Cd3SeS2 [Fdd2] by r²SCAN + SOC => r2SCAN band gap with spin-orbit coupling 1.33 eV
hexagonal Al3IrCa2 [P6_3/mmc, hexagonal], 193Ir Mössbauer spectroscopy by r2SCAN => chemical isomer shift of Ir relative to iridium metal 0.39 mm/s